First-principles data

compound	symmetry	system	functional	computed band gap [eV]
Ag₄PtPd₄	I4/mmm, tetragonal	uniaxial strain ∥ [001]: +1%	PBEsol+DMFT	0.00